Calculated properties

At the PBEsol level, TiNiSi in F-43m shows a bulk modulus of 168 GPa.
According to PET-OMat-S (machine-learned potential), trigonal B₆PSb₅ in P3m1 has a bulk modulus of 105 GPa.
At the PBEsol level, trigonal Cd₂SSe in P3m1 shows a bulk modulus of 57 GPa.
According to PET-OMAD-S (machine-learned potential), rhombohedral HgSiSb₂ in R3m has a bulk modulus of 47 GPa.
At the PBEsol level, hexagonal NbWCo₆ in P6̄m2 shows a bulk modulus of 290 GPa.
According to PET-OMat-S (machine-learned potential), BaMgCd4Sb4 in P2/m has a bulk modulus of 36 GPa.
At the r2SCAN level, L12 Pt₃In in Pm3̄m shows a bulk modulus of 219 GPa.
According to PET-OMAD-S (machine-learned potential), Ga3AlP2Sb2 in Pmm2 has a bulk modulus of 62 GPa.
At the PET-OMat-S (machine-learned potential) level, Ta2RuCu in P4mm shows a bulk modulus of 206 GPa.
At the PET-OMAD-S (machine-learned potential) level, monoclinic Si₅C₄Ge in Cm shows a bulk modulus of 174 GPa.
According to optB88-vdW, hexagonal SiGe in P6₃/mmc has a bulk modulus of 60 GPa.
At the SevenNet-0 (machine-learned potential) level, tetragonal RuMnAl₂ in P4/mmm shows a bulk modulus of 105 GPa.
According to SevenNet-0+D3(BJ) (machine-learned potential), HfNbO4 in C2/m has a bulk modulus of 175 GPa.
At the EAM (force field) level, orthorhombic Co₂PtNi in Cmmm shows a bulk modulus of 195 GPa.
At the SevenNet-0 (machine-learned potential) level, monoclinic HfTi₆N₇ in C2/m shows a bulk modulus of 283 GPa.
According to PET-OMat-S (machine-learned potential), NaCsNbSe2 in P3m1 has a bulk modulus of 24 GPa.